Simulation summary

Hg3V2O6 (space group No. 12); r2SCAN; shear modulus 12 GPa; Young's modulus 32 GPa
Cs3KRe2N6 (space group Cmc21); r2SCAN; shear modulus 14 GPa; Young's modulus 36 GPa
BaMg3Ag2 (space group No. 191); r2SCAN; shear modulus 18 GPa; Young's modulus 46 GPa
La3Co8 (space group Im-3m); r2SCAN; shear modulus 35 GPa; Young's modulus 93 GPa
Th2NpO6 (space group No. 164); r²SCAN+U; shear modulus 84 GPa; Young's modulus 222 GPa
LaVO2F (space group No. 62); r²SCAN+U; shear modulus 42 GPa; Young's modulus 112 GPa
Mg3Ir2 (space group I4/mmm); PBEsol; shear modulus 57 GPa; Young's modulus 144 GPa
tetragonal LaC2 (space group I4/mmm); r2SCAN; shear modulus 39 GPa; Young's modulus 102 GPa
Lu7ThV5Re2OsB32 (space group No. 6); r2SCAN; shear modulus 209 GPa; Young's modulus 479 GPa
WB2S4 (space group No. 156); r²SCAN+rVV10; shear modulus 44 GPa; Young's modulus 107 GPa
NaAgAl2O4 (space group P21); r²SCAN+rVV10; shear modulus 41 GPa; Young's modulus 108 GPa
Mn5Fe2 (space group No. 65); r2SCAN; shear modulus 82 GPa; Young's modulus 190 GPa
ScCoGa2Al11 (space group No. 99); PBEsol; shear modulus 51 GPa; Young's modulus 129 GPa
scandium orthotantalate (space group No. 109); r2SCAN; shear modulus 100 GPa; Young's modulus 259 GPa
La2FeMoO6 (space group No. 14); r²SCAN+U; shear modulus 73 GPa; Young's modulus 192 GPa
Hf3Zr2C2 (space group No. 156); PBEsol; shear modulus 72 GPa; Young's modulus 183 GPa